DFT (LDA) predicts that the (11-20) facet of rhombohedral O3Pb2 (R-3) (11.5 Å film) has a conduction band minimum below the vacuum level of 5.2 eV.
HSEsol gives a (010) surface slab of BeS2Zn (about 7 Å thick ({110} on the underlying cubic axes)) a conduction band minimum below the vacuum level of 3.0 eV.
DFT-r2SCAN predicts that the (11-20) facet of rhombohedral Br3Cs (R-3m) (16.0 Å film) has a conduction band minimum below the vacuum level of 4.3 eV.
HISS predicts that the (100) surface of AgCuF3 (Pnma) (5.5 Å film) (remark: doubtful) has a conduction band minimum below the vacuum level of 4.1 eV.
DFT-r2SCAN predicts that the (010) facet of orthorhombic CaO3Zr (Cmcm) (15.5 Å film) has a conduction band minimum below the vacuum level of 1.0 eV.
HSEsol predicts that a two-dimensional (2D) nanosheet of rhombohedral Ge6SnTe8 (R-3) (1 layer) has a conduction band minimum below the vacuum level of 5.0 eV.
DFT-HSE06 predicts that the (11-20) facet of rhombohedral CdInSSb (R3m) (8.8 Å film) has a conduction band minimum below the vacuum level of 3.7 eV.
DFT-HSE06 predicts that the (11-20) facet of hexagonal FrLuS2 (P63/mmc) (9.9 Å film) has a conduction band minimum below the vacuum level of 1.4 eV.
DFT-HSE06 gives the (001) facet of monoclinic I3RbZn (C2/m) (11.7 Å film) a conduction band minimum below the vacuum level of 2.2 eV.
DFT-r2SCAN gives the (100) facet of orthorhombic Pb5S4Te (Immm) (8.5 Å film) a conduction band minimum below the vacuum level of 3.4 eV.
DFT-PBEsol predicts that the (100) facet of orthorhombic BiPSr2Zn (Cmc21) (8.8 Å film) has a conduction band minimum below the vacuum level of 2.9 eV.
DFT-r2SCAN predicts that the (101) facet of tetragonal Cu2I4Zn (I-42m) (5.3 Å film) has a conduction band minimum below the vacuum level of 2.6 eV.
DFT-r2SCAN predicts that the (101) facet of rutile O2Sn (10.7 Å film) has a conduction band minimum below the vacuum level of 6.3 eV. As measured, O2Sn (P42/mnm) has an electron affinity of 4.8 eV.
DFT-PBEsol gives a sheet of PdTeO3 (P21/m) (1 layer) a conduction band minimum below the vacuum level of 3.5 eV.
vdW-DF3-opt2 gives the (10-10) facet of trigonal F6Tl2Zr (P-3m1) (5.3 Å film) a conduction band minimum below the vacuum level of 2.4 eV.
DFT-r2SCAN predicts that the (100) facet of orthorhombic HgSe2Zn (Pna21) (14.3 Å film) has a conduction band minimum below the vacuum level of 4.7 eV.